First-principles data

[LDA] RbNaLiAs (R3m, No. 160) (remark: doubtful: it includes the strain energy of another functional's geometry): formation energy = -0.5 eV per atom
[r²SCAN] L12 Pt₃In (Pm3̄m, No. 221): wavenumber of the lowest-lying optical phonon at the Brillouin zone centre (negative if imaginary) = 98.94 cm-1, total EPC strength λ = 0.434, mean free path le of conduction electrons at room temperature = 5.457 nm
[GGA-PBEsol] ordered GaP₀.₅Sb₀.₅ (R3m, No. 160): wavenumber of the lowest-lying optical phonon at the Brillouin zone centre (negative if imaginary) = 37.77 cm-1
[r²SCAN] Na2La4Ta2S11O (P1): maximum distance from La to its first-shell neighbors = 3.294 angstrom
[MACE-MPA-0 (machine-learned potential)] CsKLi₂O₂ (Cm, No. 8): formation energy = -1.5 eV per atom
[r²SCAN] NaSr₂LaSe₄ (P2/m, No. 10), under biaxial strain of -1% in the (001) plane: a = 7.444 angstrom, lattice parameter b = 4.362 angstrom, length of lattice vector c = 7.594 angstrom, crystal density = 4.638 g/cm3, mean nearest-neighbour distance = 3.029 angstrom, minimum first-shell distance around Se = 2.989 angstrom
[vdW-DF3-opt2] ScRh3 (Pm-3m): electronic density of states near the Fermi level (within about 0.2 eV) = 0.948 states/eV per atom, mean Fermi velocity ⟨vF⟩ = 3.960 10⁵ m/s
[HSE] RuIn₂ (P4/mmm, No. 123): calculated E_gap = 0.0 eV